| formula | symmetry | system | method | result |
|---|---|---|---|---|
| ordered Mg₀.₅Zn₀.₅Se | No. 186 | +3.6% biaxial strain in the (0001) plane, other dimensions held | PET-MAD-S 1.6 (machine-learned potential) | strain energy 22.60 meV atom⁻¹; mean in-plane stress (negative in compression) 3.804 GPa |
| vanadium(IV) sulfide | - | atomically thin sheet, +2.4% biaxial strain in its plane | SevenNet-l3i5 (machine-learned potential) | strain energy 8.894 meV atom⁻¹; average in-plane stress σ2D (+ tensile, − compressive) 1.919 N/m |
| Hf₃Zr₄N₇ | No. 12 | +1% biaxial strain in the (100) plane | PET-OMat-S (machine-learned potential) | strain energy 3.059 meV atom⁻¹; mean in-plane stress (negative in compression) 4.055 GPa |
| yttrium platinum bismuth | No. 216 | -3% biaxial strain in the (111) plane | PBEsol | strain energy 25.48 meV atom⁻¹; mean in-plane stress (negative in compression) -5.741 GPa |
| NbWReS₆ | - | atomically thin sheet, -1% uniaxial strain in its plane, at right angles to a shortest lattice vector | PET-MAD-S 1.6+D3(BJ) (machine-learned potential) | strain energy 0.884 meV atom⁻¹; uniaxial stress as force per unit width (positive for tension) -1.021 N/m |
| Pt₃TeSSe₄ | - | atomically thin sheet, +1.6% uniaxial strain along a shortest lattice vector, other dimensions held | PET-OMat-S (machine-learned potential) | strain energy 1.913 meV atom⁻¹; uniaxial stress as force per unit width (positive for tension) 0.956 N/m |
| TiGeSi | No. 22 | +3% uniaxial strain along [100], other dimensions held | CHGNet 0.3.0 (machine-learned potential) | strain energy 7.530 meV atom⁻¹; σ (uniaxial, tension positive) 5.722 GPa |
| Rh6B2Sn5 | P-62m | +1.6% uniaxial strain along [11-20] | SevenNet-l3i5 (machine-learned potential) | strain energy 1.347 meV atom⁻¹; σ (uniaxial, tension positive) 1.593 GPa |
| ordered Hf₀.₅Zr₀.₅O₂ | No. 115 | -1% biaxial strain in the (001) plane | SevenNet-0+D3(BJ) (machine-learned potential) | strain energy 3.701 meV atom⁻¹; mean in-plane stress (negative in compression) -5.283 GPa |
| MgPbO₂ | No. 129 | -1.6% uniaxial strain along [001] | PET-OMAD-S (machine-learned potential) | strain energy 0.654 meV atom⁻¹; σ (uniaxial, tension positive) -0.830 GPa |
| MoGeSi | No. 63 | +3.38% shear strain between [100] and [010] | PET-OMat-S (machine-learned potential) | strain energy 7.198 meV atom⁻¹; shear stress 4.767 GPa |
| tetragonal strontium tin oxide | - | +2.25% uniaxial strain along [001] | rigid-ion Morse (force field) | strain energy 4.635 meV atom⁻¹; σ (uniaxial, tension positive) 4.794 GPa |
| Sn4Ge2SeTe5 | P3m1 | -3% biaxial strain in the (0001) plane | PBE | strain energy 12.53 meV atom⁻¹; mean in-plane stress (negative in compression) -2.175 GPa |
| ordered Si₀.₅Ge₀.₅ | No. 25 | +0.8% biaxial strain in the (001) plane | PBE | strain energy 1.158 meV atom⁻¹; mean in-plane stress (negative in compression) 1.106 GPa |
| Cu2O | Pn-3m | +3% biaxial strain in the (111) plane | PBE | strain energy 4.136 meV atom⁻¹; mean in-plane stress (negative in compression) 1.967 GPa |
| alpha-LiAlO2 | R-3m | +0.5% biaxial strain in the (0001) plane | PET-OMat-S (machine-learned potential) | strain energy 0.619 meV atom⁻¹; mean in-plane stress (negative in compression) 2.360 GPa |